Computed values

With r2SCAN, we obtain for orthorhombic Au4Ba3 (space group Cmcm) a worst-axis resistivity scaling figure of merit ρ0 × λ of 28.3 ×10⁻¹⁶ Ω m².
With r2SCAN, we obtain for Ca2TiIr4Si3 (space group P-4m2) a worst-axis resistivity scaling figure of merit ρ0 × λ of 49.8 ×10⁻¹⁶ Ω m².
Calculations on hexagonal BPt3SrZn (space group P6/mmm) with r2SCAN yield a worst-axis resistivity scaling figure of merit ρ0 × λ of 22.2 ×10⁻¹⁶ Ω m².
With r2SCAN, we obtain for orthorhombic In5ZnZr2 (space group Pbam) a worst-axis resistivity scaling figure of merit ρ0 × λ of 16.3 ×10⁻¹⁶ Ω m².